Calculated properties

- SnSi2Ge3 (P3m1), uniaxial strain ∥ [1-100]: +2.4%: SCAN density of states within about 0.2 eV of the Fermi level 0.026 states/eV per atom
- BaCuAlH6 (F-43m): DFT-PBEsol density of states within about 0.2 eV of the Fermi level 0.082 states/eV per atom
- CoPd3 (P63/mmc), at 4 GPa: DFT-r2SCAN density of states within about 0.2 eV of the Fermi level 1.027 states/eV per atom, spin polarisation near the Fermi level -74.37 %, largest spin moment on one atom 2.264 μB; vs experimental value: CoPd3 (phase not stated) at ambient pressure: ordered moment = 1.92 μB (for Co, neutron diffraction)
- α-Ga: r2SCAN+D3(BJ) density of states within about 0.2 eV of the Fermi level 0.190 states/eV per atom
- GaAlNAs (Pmm2), uniaxial strain ∥ [100]: +1.5%: rSCAN (remark: doubtful) density of states within about 0.2 eV of the Fermi level 0.071 states/eV per atom
- Zn2BiBr (P3m1): DFT (LDA) density of states within about 0.2 eV of the Fermi level 0.183 states/eV per atom, mean Fermi velocity 4.531 10⁵ m/s
- NbMo (Pm-3m): TPSS density of states within about 0.2 eV of the Fermi level 0.577 states/eV per atom, mean Fermi velocity 8.459 10⁵ m/s
- MoSiC2 (P63mc): rVV10 density of states within about 0.2 eV of the Fermi level 0.442 states/eV per atom
- Pd2Si (P-62m): DFT (LDA) density of states within about 0.2 eV of the Fermi level 0.204 states/eV per atom
- Ge2NbAsTe5 (P3m1): DFT (LDA) density of states within about 0.2 eV of the Fermi level 0.521 states/eV per atom
- ordered Ta0.5Nb0.5Mo (Pmmm), +3% [010]/[001] shear strain: LAK density of states within about 0.2 eV of the Fermi level 0.734 states/eV per atom, mean Fermi velocity 6.183 10⁵ m/s, energy relative to the unstrained cell 4.896 meV/atom, shear stress 2.893 GPa
- β-brass (CuZn): DFT-PBE density of states within about 0.2 eV of the Fermi level 0.240 states/eV per atom, mean Fermi velocity 13.81 10⁵ m/s
- Zr2TiC (P63/mmc): DFT-r2SCAN density of states within about 0.2 eV of the Fermi level 0.547 states/eV per atom
- CoCu (R-3m): MS2 density of states within about 0.2 eV of the Fermi level 0.456 states/eV per atom, mean Fermi velocity 5.838 10⁵ m/s, spin polarisation near the Fermi level -32.36 %, largest spin moment on one atom 1.814 μB
- CuSnAl2S5 (P3m1): DFT (LDA) density of states within about 0.2 eV of the Fermi level 0.316 states/eV per atom
- AlB3N3Sb (Pmm2): TPSS density of states within about 0.2 eV of the Fermi level 0.107 states/eV per atom